[r2SCAN+rVV10] otherwise clean InP(111)A-2×2, reaction Cl* → Cl(g) (desorption of a radical) at a surface In atom, with a bare neighbouring P atom, 1.80 nm² surface cell (remark: not checked against measurements): desorption energy = 2.72 eV
[RPBE//r2SCAN+rVV10] otherwise hydrogen-covered InN(0001) surface, reaction C2H5* → C2H5(g) (desorption of a radical) at a surface In atom, H coverage of 3/4 monolayer, adjacent In-H group, surface supercell of 1.30 nm² (remark: not checked against measurements): desorption energy = 1.47 eV